Simulation summary

compound  symmetry  case  theory  remark  mean NN distance [Å]  height difference between the highest and lowest nuclei in the film [Å]  shortest nearest-neighbor distance [Å]
trigonal Nb2W3Mo4  No. 164  (0001) surface plane, 16.6 Å thick film  r2SCAN  -  2.658  15.13  2.474
Pu3Ga  Pm-3m  (111) surface, 5.1 Å film  PBEsol  not the ground state  3.047  2.610  3.047
orthorhombic CaNi2O5  No. 59  (100) surface plane, 5.4 Å thick film  r2SCAN  -  1.729  4.100  1.402
orthorhombic HfGe2  No. 63  (100) surface plane, 7.6 Å thick film  r2SCAN  -  2.616  6.361  2.443